Task: estimate the ωB97M-V//r2SCAN+rVV10 result for the reaction O-H* + Ru(tmm)(CO)3 → O-Ru(CO)3(tmm·H)* (Ru(tmm)(CO)3 = tricarbonyl(trimethylenemethane)ruthenium) at a full inhibitor layer of pivalic acid (bound by tBuCOOH + OH* → C5H9O2* + H2O; 2.8 per nm²), less one molecule per cell, on amorphous SiO2 film surface with an areal OH density of 4.1/nm² (surface cell area 1.45 nm²) (remark: not checked against measurements; an unconfirmed saddle; one patch of a glass that a learned potential made; the slab has a lower form).
Answer: ETS relative to the separated reactants 0.85 eV, ETS − EIS, with the adsorbed state as initial state (IS) 1.61 eV and transition-state energy difference between the inhibited and uninhibited surfaces (inhibited − uninhibited, each at its best site) 0.72 eV